Simulation summary

reaction SiH3N(CH3)2* → N(CH3)2* + SiH3* on Si-terminated CoSi2(111) precovered with 3.4 (EtCp) per nm², 1.49 nm² surface supercell; harmonic transition-state theory on r2SCAN+rVV10//rev-vdW-DF2 (remark: the same calculation in rev-vdW-DF2 missed its lab check on clean surfaces' barriers; the layer has a lower arrangement that the search missed; may be too fast, as any rise to the separated fragments isn't counted); log10(k$_f$/s⁻¹) at 200 °C -5.9; log10(k$_f$/s⁻¹) at 300 °C -3.2; log10(k$_f$/s⁻¹) at 400 °C -1.3; log10 of the reactive uptake coefficient at 300 °C, excluding site blocking by the layer -16.1
SiC in F$\bar{4}$3m, mode I cleavage on (100), cleaved across a 1.09 Å interlayer gap, one face Si-terminated and the other C-terminated, surface reconstruction in a 4.35 Å × 4.35 Å supercell; HSE06 on r2SCAN geometries (remark: not checked against measurements; may depend on the slab's thickness); ideal work of separation to form two relaxed surfaces in the most favorable configuration found with r2SCAN 7.11 J m⁻²
amorphous multicomponent oxide with In, Ga and Zn cations in a mole ratio of 1:2:1, Ga atom (bonded to 4 O; 3.94 Å from the defect) at an O vacancy holding one H (charge -1; as H on metal; the missing O was bonded to 1 In, 1 Ga and 1 Zn; nearest metals Ga at 1.8 Å, Zn at 2.1 Å, In at 2.6 Å, Zn at 3.0 Å and Ga at 3.2 Å); LAK on r2SCAN geometries (remark: such values missed their lab check; a learned potential made the glass; it may ionize in a larger cell; metals trap two of the electrons, and in HSE06 such forms are almost never as stable as charge +1); ⁷¹Ga quadrupolar coupling constant C_Q 19.3 MHz
Ir(MeCp)(chd) adsorbed on Ir(100), chd: 1,3-cyclohexadiene; detailed balance with unit sticking on rev-vdW-DF2 (remark: this method missed its lab check on binding energies; an adsorbate's ring lies on the surface, and has nearly left its metal); log10(k$_d$/s⁻¹) for desorption at 200 °C -29.2; log10(k$_d$/s⁻¹) for desorption at 300 °C -20.7; log10(k$_d$/s⁻¹) for desorption at 400 °C -14.7